Task: estimate the r2SCAN+SOC result for n-type carriers in As4 K1 N3 O6 (P6/mmm, #191).
Answer: peak relaxation-time-normalized power factor at 300 K with S at least 100 μV K⁻¹ in absolute value 3.3 ×10¹⁰ W/(m K² s) and peak relaxation-time-normalized power factor at 600 K with S at least 100 μV K⁻¹ in absolute value 9.4 ×10¹⁰ W/(m K² s)